Computed values

Ca3OsN3 (P63/m) by r2SCAN meta-GGA -> mean Bader charge (Ca) 1.41 e, mean Bader charge (Os) 0.62 e, mean Bader charge (N) -1.60 e
CaAuGaAl (Cmc21) by r2SCAN meta-GGA -> mean Bader charge (Ca) 1.37 e, mean Bader charge (Au) -2.13 e, mean Bader charge (Ga) -0.34 e, mean Bader charge (Al) 1.11 e
Hf2Fe3Ir (No. 166) by r2SCAN meta-GGA -> mean Bader charge (Hf) 1.47 e, mean Bader charge (Fe) -0.28 e, mean Bader charge (Ir) -2.10 e
hexagonal GST-124 (No. 166) by r2SCAN+rVV10 -> mean Bader charge (Ge) 0.44 e, mean Bader charge (Sb) 0.59 e, mean Bader charge (Te) -0.41 e
SrYAlS4 (No. 11) by r2SCAN meta-GGA -> mean Bader charge (Sr) 1.59 e, mean Bader charge (Y) 2.06 e, mean Bader charge (Al) 2.36 e, mean Bader charge (S) -1.50 e
Ag6TcF12 (R-3) by r2SCAN meta-GGA -> mean Bader charge (Ag) 0.97 e, mean Bader charge (Tc) 2.43 e, mean Bader charge (F) -0.69 e
Sr2AgAuBi2 (No. 156) by r2SCAN+rVV10 -> mean Bader charge (Sr) 1.43 e, mean Bader charge (Ag) -0.42 e, mean Bader charge (Au) -0.89 e, mean Bader charge (Bi) -0.78 e
CaPtAuSb2 (No. 11) by r2SCAN meta-GGA -> mean Bader charge (Ca) 1.49 e, mean Bader charge (Pt) -1.22 e, mean Bader charge (Au) -0.68 e, mean Bader charge (Sb) 0.21 e
BaAsSe2 (No. 5) by r2SCAN+rVV10 -> mean Bader charge (Ba) 1.48 e, mean Bader charge (As) 0.22 e, mean Bader charge (Se) -0.85 e
TbPt2Si2 (No. 139) by r2SCAN meta-GGA -> mean Bader charge (Tb) 1.70 e, mean Bader charge (Pt) -1.34 e, mean Bader charge (Si) 0.49 e
HfZrTiNi4As4 (No. 6) by r2SCAN meta-GGA -> mean Bader charge (Hf) 1.71 e, mean Bader charge (Zr) 1.62 e, mean Bader charge (Ti) 1.40 e, mean Bader charge (Ni) -0.20 e, mean Bader charge (As) -0.98 e
Y2Sc3Si4 (No. 62) by r2SCAN meta-GGA -> mean Bader charge (Y) 1.58 e, mean Bader charge (Sc) 1.47 e, mean Bader charge (Si) -1.89 e
UMnAl2 (Cmcm) by r2SCAN meta-GGA -> mean Bader charge (U) 0.73 e, mean Bader charge (Mn) -1.70 e, mean Bader charge (Al) 0.48 e
Ca5Mg2Ni2 (No. 64) by r2SCAN meta-GGA -> mean Bader charge (Ca) 1.18 e, mean Bader charge (Mg) -1.12 e, mean Bader charge (Ni) -1.83 e
Pd4SnGe3 (No. 6) by r2SCAN meta-GGA -> mean Bader charge (Pd) -0.42 e, mean Bader charge (Sn) 0.66 e, mean Bader charge (Ge) 0.34 e
CaAlSn (No. 194) by r2SCAN meta-GGA -> mean Bader charge (Ca) 1.35 e, mean Bader charge (Al) 0.56 e, mean Bader charge (Sn) -1.91 e
C15H18O3S (P21) by r2SCAN+rVV10 -> mean Bader charge (C) 0.03 e, mean Bader charge (H) 0.05 e, mean Bader charge (O) -1.32 e, mean Bader charge (S) 2.62 e
SrCaLa2S4 (No. 10) by r2SCAN+rVV10 -> mean Bader charge (Sr) 1.43 e, mean Bader charge (Ca) 1.47 e, mean Bader charge (La) 1.64 e, mean Bader charge (S) -1.55 e
Cd(O2)Cl2 (No. 12) by r2SCAN+rVV10 -> mean Bader charge (Cd) 1.21 e, mean Bader charge (Cl) -0.60 e, mean Bader charge (O) -0.01 e
NbMn2Ni9 (P4/mmm) by r2SCAN meta-GGA -> mean Bader charge (Nb) 1.27 e, mean Bader charge (Mn) 0.69 e, mean Bader charge (Ni) -0.29 e
La6Sn2TeSe3 (No. 12) by r2SCAN+rVV10 -> mean Bader charge (La) 1.54 e, mean Bader charge (Sn) -1.77 e, mean Bader charge (Te) -1.38 e, mean Bader charge (Se) -1.45 e
EuAt2·2H2O (No. 15) by r2SCAN meta-GGA -> mean Bader charge (Eu) 1.59 e, mean Bader charge (O) -1.27 e, mean Bader charge (H) 0.59 e, mean Bader charge (At) -0.71 e
Ag5GaBr8 (No. 119) by r2SCAN+rVV10 -> mean Bader charge (Ag) 0.45 e, mean Bader charge (Ga) 1.41 e, mean Bader charge (Br) -0.46 e
FePtO4 (No. 109) by r2SCAN+U -> mean Bader charge (Fe) 1.97 e, mean Bader charge (Pt) 1.86 e, mean Bader charge (O) -0.96 e